Computed values

According to rev-vdW-DF2//r2SCAN+rVV10, the reaction Si(SCH3)* + CH3SH(g) → Si(SCH3)2* + H* (on O) at a top Si atom (originally bonded to 4 O) on amorphous SiO$_{2}$ with 1.4 free OH per nm² (1.45 nm² surface cell) (remark: not checked against measurements; a state may be metastable; another Si also takes a fifth neighbour, which the equation doesn't show; one patch of a glass that a learned potential made; the site is in a strained three-membered ring; the surface is metastable, as it has a lower form) has a reaction energy of the ligand's uptake of -0.29 eV.
According to r2SCAN+rVV10, the reaction SnBr2* + F* + SiBr4(g) → SnBr3* + SiFBr3(g) at a top Sn atom (originally bonded to 6 F) on SnF4(001) (1.65 nm² cell) (remark: not checked against measurements; a state may be metastable) has a reaction energy of the ligand's uptake of -0.19 eV.
According to r2SCAN+rVV10, the reaction Fe(OCH3)2* + CH3OH(g) → Fe(OCH3)3* + H* (on O) at a top Fe atom (originally bonded to 5 O) on bare (01-12) surface of α-Fe$_{2}$O$_{3}$ (1.35 nm² surface cell) (remark: not checked against measurements) has a reaction energy of the ligand's uptake of -1.63 eV.
At the r2SCAN+rVV10 level, the reaction Co* + Hhfac(g) → Co(hfac)* + 0.5 H2(g) at the added Co atom (originally bonded to 3 Co) on adatom on Co(0001) (1.31 nm² surface cell) (remark: not checked against measurements; a state may be metastable) shows a reaction energy of the ligand's uptake of -2.34 eV.
At the RPBE//r2SCAN+rVV10 level, the reaction Ga(SCH3)* + Cl* + CH3SH(g) → Ga(SCH3)2* + HCl(g) at a top Ga atom (originally bonded to 3 N and 2 Cl) on GaN(0001) with 3 Cl per 4 outermost Ga atoms (1.05 nm² surface cell) (remark: not checked against measurements; a state may be metastable; the polar slab has an unscreened field) shows a reaction energy of the ligand's uptake of 0.42 eV.
At the r2SCAN+rVV10 level, the reaction Sn* + F* + SiBr4(g) → SnBr* + SiFBr3(g) at a top Sn atom (originally bonded to 5 O and 1 F) on fluorinated rutile SnO2(110), with 9.3 F per nm² (1.29 nm² cell) (remark: not checked against measurements; sensitive to the slab's thickness) shows a reaction energy of the ligand's uptake of -0.92 eV.
According to HSE06-D3(BJ)//r2SCAN+rVV10, the reaction Al* + F* + Hacac(g) → Al(acac)* + HF(g) at a top Al atom (originally bonded to 6 F) on α-AlF$_{3}$(01-12) at the hexacoordinated surface site (1.92 nm² surface cell) (remark: not checked against measurements) has a reaction energy of the ligand's uptake of -1.23 eV.
At the HSE06-D3(BJ)//r2SCAN+rVV10 level, the reaction AlCl3* + THF(g) → AlCl3(THF)* at a top Al atom (originally bonded to 3 O) on bare (0001) surface of α-Al$_{2}$O$_{3}$ (1.37 nm² surface cell) (remark: not checked against measurements; a state may be metastable) shows a reaction energy of the ligand's uptake of 1.32 eV.
According to r2SCAN+rVV10, the reaction Ni* + Cl* + HI(g) → NiI* + HCl(g) at the added Ni atom (originally bonded to 4 Cl) on NiCl$_{2}$(10-14) surface with one added formula unit of NiCl$_{2}$ (1.44 nm² surface cell) (remark: not checked against measurements) has a reaction energy of the ligand's uptake of -0.32 eV.
According to HSE06-D3(BJ)//r2SCAN+rVV10, the reaction MgCl2(CH3CN)* + CH3CN(g) → MgCl2(CH3CN)2* at a top Mg atom (originally bonded to 5 O) on MgO (100) surface, no adsorbates (1.41 nm² surface cell) (remark: not checked against measurements; a state may be metastable) has a reaction energy of the ligand's uptake of -0.73 eV.
At the rev-vdW-DF2//r2SCAN+rVV10 level, the reaction Zr* + F* + Hdmae(g) → Zr(dmae)* + HF(g) (dmae = 2-dimethylaminoethoxide) at a top Zr atom (originally bonded to 6 F; already out on the surface, 6.4 Å from its lattice site) on fluorinated monoclinic ZrO2(-111), with 18.0 F per nm² (in a rebuilt form of the surface, 1.33 nm² cell) (remark: not checked against measurements; the surface has many rebuilt forms, and lower ones may exist; the surface is metastable, as it has a lower form) shows a reaction energy of the ligand's uptake of -0.74 eV.
At the HSE06-D3(BJ)//r2SCAN+rVV10 level, the reaction Co* + N2H4(g) → Co(N2H4)* at a top Co atom (originally bonded to 5 Cl) on CoCl$_{2}$(10-14) surface (1.49 nm² surface cell) (remark: not checked against measurements) shows a reaction energy of the ligand's uptake of -1.14 eV.
According to ωB97M-V//r2SCAN+rVV10, the reaction PbI* + F* + HI(g) → PbI2* + HF(g) at a top Pb atom (originally bonded to 7 F) on PbF$_{2}$ (β polymorph), (111) surface (1.35 nm² surface cell) (remark: not checked against measurements; may include a rearrangement of the surface) has a reaction energy of the ligand's uptake of -0.54 eV.
According to RPBE//r2SCAN+rVV10, the reaction Cd(Me2amd)* + F* + H(Me2amd)(g) → Cd(Me2amd)2* + HF(g) (Me2amd = N,N'-dimethylacetamidinate) at a top Cd atom (originally bonded to 7 F) on CdF$_{2}$(111) surface (1.50 nm² surface cell) (remark: not checked against measurements; a state may be metastable) has a reaction energy of the ligand's uptake of 1.29 eV.
At the ωB97M-V//r2SCAN+rVV10 level, the reaction In(OiPr)* + F* + iPrOH(g) → In(OiPr)2* + HF(g) at a top In atom (originally bonded to 3 O and 3 F) on fluorinated bixbyite In2O3(111), with 3.4 F per nm² (1.78 nm² cell) (remark: not checked against measurements) shows a reaction energy of the ligand's uptake of -0.07 eV.
At the r2SCAN+rVV10 level, the reaction Ga* + F* + C2H6(g) → Ga(C2H5)* + HF(g) at the added Ga atom (originally bonded to 6 F) on GaF$_{3}$(01-12) surface with one added formula unit of GaF$_{3}$ (2.01 nm² surface cell) (remark: not checked against measurements) shows a reaction energy of the ligand's uptake of 0.54 eV.
According to r2SCAN+rVV10, the reaction Ti(tfac)* + Htfac(g) → Ti(tfac)2* + H* (on O) (tfac = trifluoroacetylacetonate) at a top Ti atom (originally bonded to 5 O) on bare TiO$_{2}$ anatase (101) (1.55 nm² surface cell) (remark: not checked against measurements; a state may be metastable; the last uptake includes an O atom's return to its site) has a reaction energy of the ligand's uptake of -1.05 eV.
According to HSE06-D3(BJ)//r2SCAN+rVV10, the reaction ZrH3* + F* + SiH4(g) → ZrH4* + SiH3F(g) at a top Zr atom (originally bonded to 6 F) on non-crystalline ZrF$_{4}$ (1.39 nm² surface cell) (remark: not checked against measurements; one site of one small amorphous model) has a reaction energy of the ligand's uptake of 0.93 eV.
According to HSE06-D3(BJ)//r2SCAN+rVV10, the reaction Hf* + F* + Ga(NMe2)3(g) → Hf(NMe2)* + GaF(NMe2)2(g) at the added Hf atom (originally bonded to 6 F) on HfF$_{4}$(100) surface with one added formula unit of HfF$_{4}$ (1.52 nm² surface cell) (remark: not checked against measurements) has a reaction energy of the ligand's uptake of 0.03 eV.
According to rev-vdW-DF2//r2SCAN+rVV10, the reaction Pd(NMe2)* + Cl* + HNMe2(g) → Pd(NMe2)2* + HCl(g) at a top Pd atom (originally bonded to 4 Cl) on α-PdCl$_{2}$(110) surface (1.55 nm² surface cell) (remark: not checked against measurements) has a reaction energy of the ligand's uptake of 0.14 eV.
According to ωB97M-V//r2SCAN+rVV10, the reaction Cu* + Br* + HCl(g) → CuCl* + HBr(g) at a top Cu atom (originally bonded to 3 Br) on CuBr(110) surface (1.78 nm² surface cell) (remark: not checked against measurements; the whole slab distorted, so it may not be the real surface) has a reaction energy of the ligand's uptake of 0.25 eV.
According to ωB97M-V//r2SCAN+rVV10, the reaction HfH* + F* + H2(g) → HfH2* + HF(g) at a top Hf atom (originally bonded to 6 F) on HfF4(-111) (1.78 nm² cell) (remark: not checked against measurements) has a reaction energy of the ligand's uptake of 2.11 eV.
At the rev-vdW-DF2//r2SCAN+rVV10 level, the reaction In(acnac)2* + F* + Hacnac(g) → In(acnac)3* + HF(g) (acnac = 4-iminopent-2-en-2-olate) at a top In atom (originally bonded to 6 F) on InF$_{3}$(01-12) surface (1.17 nm² surface cell) (remark: not checked against measurements; a state may be metastable; crowded by its periodic images) shows a reaction energy of the ligand's uptake of 0.65 eV.
At the rev-vdW-DF2//r2SCAN+rVV10 level, the reaction Sc* + F* + NH3(g) → Sc(NH2)* + HF(g) at a top Sc atom (originally bonded to 5 F) on ScF3(100) at its fivefold site (1.62 nm² cell) (remark: not checked against measurements; includes a rearrangement of the surface) shows a reaction energy of the ligand's uptake of 1.02 eV.